First-principles data

- C30H20Cl2 (space group P-1): r2SCAN+rVV10 shifted to the HSE06 gap theoretical absorption onset relative to the band gap 0.09 eV, direct absorption edge (α = 10 μm⁻¹) 2.30 eV, direct contribution to the absorption coefficient at 589 nm 0.00 per μm, theoretical maximum power conversion efficiency of a 0.5 μm thick solar cell from direct absorption 9.1 %
- ZrHTeBr (space group R3m): r2SCAN+rVV10 shifted to the HSE06 gap theoretical absorption onset relative to the band gap 0.43 eV, direct absorption edge (α = 10 μm⁻¹) 2.49 eV, direct contribution to the absorption coefficient at 589 nm 0.00 per μm, theoretical maximum power conversion efficiency of a 0.5 μm thick solar cell from direct absorption 10.8 %
- CsSi3As3 (space group Pbam): r2SCAN+rVV10 shifted to the HSE06 gap theoretical absorption onset relative to the band gap 0.09 eV, direct absorption edge (α = 10 μm⁻¹) 2.56 eV, direct contribution to the absorption coefficient at 589 nm 1.5 per μm, theoretical maximum power conversion efficiency of a 0.5 μm thick solar cell from direct absorption 21.2 %
- Sr2PdMoO6 (space group C2/m): r2SCAN shifted to the HSE06 gap theoretical absorption onset relative to the band gap 0.49 eV, direct absorption edge (α = 10 μm⁻¹) 3.27 eV, direct contribution to the absorption coefficient at 589 nm 0.00 per μm, theoretical maximum power conversion efficiency of a 0.5 μm thick solar cell from direct absorption 5.5 %